r²SCAN predicts that the Ti-Ru-Rh compound Ti5RuRh4 in #123 (remark: metallic, and in good metals electrons carry most of the heat) has a Pugh's ratio B/G of 5.14, a longitudinal sound velocity vL of 5.57 km s⁻¹, a shear-wave speed cs of 2.19 km s⁻¹, a Debye-averaged speed of sound of 2.48 km s⁻¹, a Debye temperature of 302 K and a minimum lattice thermal conductivity κ_min of 0.92 W/(m K).
r²SCAN gives CrNi2Pd in P4/mmm (remark: metallic, and in good metals electrons carry most of the heat) a Pugh's ratio B/G of 2.00, a longitudinal sound velocity vL of 5.62 km s⁻¹, a shear-wave speed cs of 3.08 km s⁻¹, a Debye-averaged speed of sound of 3.43 km s⁻¹, a Debye temperature of 441 K and a minimum lattice thermal conductivity κ_min of 1.2 W/(m K).
r²SCAN gives the Ti-Ru-Pd compound Ti3RuPd4 in #123 (remark: metallic, and in good metals electrons carry most of the heat) a Pugh's ratio B/G of 3.04, a longitudinal sound velocity vL of 5.43 km s⁻¹, a shear-wave speed cs of 2.60 km s⁻¹, a Debye-averaged speed of sound of 2.92 km s⁻¹, a Debye temperature of 352 K and a minimum lattice thermal conductivity κ_min of 0.97 W/(m K).
r²SCAN predicts that Y12Co6Sn in Im-3 (remark: metallic, and in good metals electrons carry most of the heat) has a Pugh's ratio B/G of 1.58, a longitudinal sound velocity vL of 4.29 km s⁻¹, a shear-wave speed cs of 2.51 km s⁻¹, a Debye-averaged speed of sound of 2.79 km s⁻¹, a Debye temperature of 287 K and a minimum lattice thermal conductivity κ_min of 0.62 W/(m K).
r²SCAN predicts that the Ba-Sr-Au compound Ba3SrAu4 in #229 (remark: metallic, and in good metals electrons carry most of the heat) has a Pugh's ratio B/G of 2.38, a longitudinal sound velocity vL of 2.59 km s⁻¹, a shear-wave speed cs of 1.35 km s⁻¹, a Debye-averaged speed of sound of 1.51 km s⁻¹, a Debye temperature of 143 K and a minimum lattice thermal conductivity κ_min of 0.30 W/(m K).
r2SCAN+U predicts that Ca2FeWO6 in P1 has a Pugh's ratio B/G of 2.82, a longitudinal sound velocity vL of 5.64 km s⁻¹, a shear-wave speed cs of 2.77 km s⁻¹, a Debye-averaged speed of sound of 3.11 km s⁻¹, a Debye temperature of 404 K and a minimum lattice thermal conductivity κ_min of 1.2 W/(m K).
r²SCAN gives Sr5GeSi2 in I4/mcm (remark: metallic, and in good metals electrons carry most of the heat) a Pugh's ratio B/G of 1.42, a longitudinal sound velocity vL of 4.23 km s⁻¹, a shear-wave speed cs of 2.55 km s⁻¹, a Debye-averaged speed of sound of 2.81 km s⁻¹, a Debye temperature of 263 K and a minimum lattice thermal conductivity κ_min of 0.51 W/(m K).
r²SCAN gives Nb6FePt in Pm-3 (remark: metallic, and in good metals electrons carry most of the heat) a Pugh's ratio B/G of 2.11, a longitudinal sound velocity vL of 5.70 km s⁻¹, a shear-wave speed cs of 3.07 km s⁻¹, a Debye-averaged speed of sound of 3.43 km s⁻¹, a Debye temperature of 397 K and a minimum lattice thermal conductivity κ_min of 1.0 W/(m K).
r²SCAN gives K4MgW3O12 (potassium magnesium tungsten oxide) in #2 a Pugh's ratio B/G of 1.96, a longitudinal sound velocity vL of 3.24 km s⁻¹, a shear-wave speed cs of 1.79 km s⁻¹, a Debye-averaged speed of sound of 1.99 km s⁻¹, a Debye temperature of 228 K and a minimum lattice thermal conductivity κ_min of 0.56 W/(m K).
r²SCAN predicts that SrNb2O4 (strontium niobium oxide) in #57 has a Pugh's ratio B/G of 2.00, a longitudinal sound velocity vL of 6.69 km s⁻¹, a shear-wave speed cs of 3.67 km s⁻¹, a Debye-averaged speed of sound of 4.09 km s⁻¹, a Debye temperature of 513 K and a minimum lattice thermal conductivity κ_min of 1.4 W/(m K).
r²SCAN gives V2IrB2 (vanadium iridium boride) in #58 (remark: metallic, and in good metals electrons carry most of the heat) a Pugh's ratio B/G of 1.94, a longitudinal sound velocity vL of 6.96 km s⁻¹, a shear-wave speed cs of 3.85 km s⁻¹, a Debye-averaged speed of sound of 4.29 km s⁻¹, a Debye temperature of 590 K and a minimum lattice thermal conductivity κ_min of 1.7 W/(m K).
r²SCAN predicts that potassium difluoroiodate (KIO2F2) in #29 has a Pugh's ratio B/G of 2.78, a longitudinal sound velocity vL of 3.03 km s⁻¹, a shear-wave speed cs of 1.49 km s⁻¹, a Debye-averaged speed of sound of 1.68 km s⁻¹, a Debye temperature of 192 K and a minimum lattice thermal conductivity κ_min of 0.50 W/(m K).
r²SCAN predicts that CuAuO2 (copper gold oxide) in #12 (remark: metallic, and in good metals electrons carry most of the heat) has a Pugh's ratio B/G of 2.35, a longitudinal sound velocity vL of 3.55 km s⁻¹, a shear-wave speed cs of 1.85 km s⁻¹, a Debye-averaged speed of sound of 2.07 km s⁻¹, a Debye temperature of 264 K and a minimum lattice thermal conductivity κ_min of 0.74 W/(m K).
r²SCAN gives TiTa2Sb (titanium tantalum antimonide) in #40 (remark: metallic, and in good metals electrons carry most of the heat) a Pugh's ratio B/G of 3.42, a longitudinal sound velocity vL of 4.43 km s⁻¹, a shear-wave speed cs of 2.03 km s⁻¹, a Debye-averaged speed of sound of 2.29 km s⁻¹, a Debye temperature of 260 K and a minimum lattice thermal conductivity κ_min of 0.69 W/(m K).
r²SCAN predicts that PdAu2Al6 in Immm (remark: metallic, and in good metals electrons carry most of the heat) has a Pugh's ratio B/G of 2.82, a longitudinal sound velocity vL of 5.04 km s⁻¹, a shear-wave speed cs of 2.47 km s⁻¹, a Debye-averaged speed of sound of 2.78 km s⁻¹, a Debye temperature of 317 K and a minimum lattice thermal conductivity κ_min of 0.81 W/(m K).
r2SCAN+rVV10 predicts that Ca3AsCl3 in #221 has a Pugh's ratio B/G of 1.47, a longitudinal sound velocity vL of 5.54 km s⁻¹, a shear-wave speed cs of 3.31 km s⁻¹, a Debye-averaged speed of sound of 3.66 km s⁻¹, a Debye temperature of 365 K and a minimum lattice thermal conductivity κ_min of 0.76 W/(m K).